We ran r²SCAN on Al4InPtY [P4/mmm] and found that its resistivity from phonons at 300 K (in the basal plane) is 14.23 μΩ cm, its resistivity from phonons at 300 K (along c) is 36.54 μΩ cm, its electron-phonon coupling constant λ is 0.384 and its electrons' mean free path at 300 K is 9.262 nm.
When LiNa3H4S4 [P1] is calculated with r²SCAN, the mean electron effective mass is 0.46 m_e.
When BiTe2 [C2/m] is calculated with HISS+SOC, the computed band gap is 0.21 eV.
We ran r²SCAN on ZnLuPO [R-3m] (-2.4% uniaxial strain along [1-100], other dimensions held) and found that its energy relative to the unstrained cell is 6.089 meV/atom and its uniaxial stress, positive in tension is -5.272 GPa.
When NbZr4ScSi4 [P4/m] is calculated with WC, the density of states within about 0.2 eV of the Fermi level is 0.783 states/eV per atom.
We ran mBEEF on CsHO [Cmc21] and found that its computed band gap is 4.35 eV.
We ran HSE06 on Fe2Cu3 [I4/mmm] and found that its volume is 12.5 Å³/atom.
We ran AM05 on Al2PdAg [Fm-3m] and found that its density of states within about 0.2 eV of the Fermi level is 0.203 states/eV per atom.
When Lu2MgGeO6 [R3] (-1.2% biaxial strain in the (0001) plane) is calculated with revPBE0, the computed smallest direct gap is 7.154 eV.
We ran r²SCAN on GaNi2Y2 [Immm] and found that its density of states within about 0.2 eV of the Fermi level is 0.627 states/eV per atom.
We ran HSE06 on Ga5InPSb5 [P3m1] (on the lattice of InGa5PAs5) and found that its density of states within about 0.4 eV of the Fermi level is 0.049 states/eV per atom.
When AuMgO2 [C2/m] is calculated with HSE06, the formation energy is -1.10 eV/atom.
We ran HSE06 on Ni2V [Cmcm] and found that its density of states within about 0.2 eV of the Fermi level is 0.346 states/eV per atom, its spin polarisation near the Fermi level is -5.99 % and its largest spin moment on one atom is 0.598 μB.
When Ta2NbZrGe2 [P4mm] is calculated with TM, the volume is 17.7 Å³/atom.
We ran r2SCAN+rVV10 on Ag2Au3 [C2/m] (+2.4% biaxial strain in the (001) plane) and found that its volume is 17.3 Å³/atom.
We ran HSE06 on Zn2Mg4S4TeSe [Cm] (+3% shear strain between [001] and [010]) and found that its mean distance to the nearest neighbour is 2.428 Å, its shortest distance from Se to its first shell of neighbours is 2.479 Å and its longest distance from Se to its first shell of neighbours is 2.599 Å.
When PtRu2Nb [P4/mmm] is calculated with GGA-PBEsol, the formation energy is -0.41 eV/atom.
We ran r2SCAN+D3(BJ)-ATM+SOC on Ag2CsBr3 [Immm] (on the lattice of CsAg2Cl3) and found that its computed band gap is 1.79 eV.
When Mn4CP [I422] is calculated with SevenNet-l3i5 (machine-learned potential), the volume is 10.1 Å³/atom.
When CrCuSe2 [R3m] is calculated with PET-OMat-S (machine-learned potential) (remark: without LO-TO splitting), the highest zone-center phonon frequency is 271 cm-1.
We ran optB88-vdW on B19 IrW (+1.5% biaxial strain in the (100) plane) and found that its lowest optical phonon at the zone centre (negative if imaginary) is 92.30 cm⁻¹.
When Ag3Ti2Hf [P4/mmm] is calculated with LDA, the computed band gap is 0.00 eV.
When Ga3P2Sb [I-4m2] is calculated with r²SCAN, the volume is 22.9 Å³/atom.
When HOF [P212121] (at 4 GPa) is calculated with vdW-DF-cx, the computed smallest direct gap is 3.033 eV.
When TiZr [P-6m2] (1 + 1 superlattice) is calculated with vdW-DF-C09, the density of states within about 0.4 eV of the Fermi level is 1.269 states/eV per atom.
We ran r2SCAN+D3(BJ)-ATM on Rb2K2CsF5 [C2/m] (-2% uniaxial strain along [001]) and found that its volume is 21.4 Å³/atom.
We ran LDA on Pt3O8 [R-3] and found that its volume is 10.3 Å³/atom.
When Ga5P4Sb [R3m] (at 1.5 GPa) is calculated with GGA-PBEsol (remark: without LO-TO splitting), the highest zone-center phonon frequency is 375 cm-1.
When GaSc3O [Pm-3m] is calculated with GGA-PBEsol (remark: without LO-TO splitting), the highest zone-center phonon frequency is 532 cm-1.
We ran HSE06 on CaIn2O4 [Cmcm] and found that its volume is 12.6 Å³/atom.
We ran HSE06 on Rb2HOBr [P21/m] (+1% uniaxial strain along [001]) and found that its computed band gap is 4.97 eV.
We ran GGA-PBEsol on TaRbF6 [Fm-3m] (remark: without LO-TO splitting) and found that its highest zone-center phonon frequency is 681 cm-1.